Simulation summary

| compound | case | theory | remark | O 1s XPS binding energy shift (initial-state approximation) referenced to the mean of all O sites in the defect-free film [eV] | initial-state O 1s core-level shift (CLS) from the same atom's binding energy in the pristine structure [eV] |
|---|---|---|---|---|---|
| amorphous oxide with a metal composition of In:Ga:Zn = 1:1:4 | O atom (bonded to 4 Zn; 2.49 Å from the defect) at an O vacancy with one H 2.1 Å away (charge -1; as H on metal; the missing O was bonded to 1 Ga and 2 Zn; the metals nearest to the vacant site are Ga at 1.5 Å, Zn at 1.6 Å, Zn at 1.9 Å, Ga at 3.3 Å and Zn at 3.4 Å) | DFT (r2SCAN) | not checked against measurements; a learned potential made the glass; it may ionize in a larger cell; metals trap two of the electrons, and in HSE06 such forms are almost never as stable as charge +1; without the cell's charged background, about 0.2 eV higher per unit of positive charge; with the core hole its sign may differ | -0.52 | -0.16 |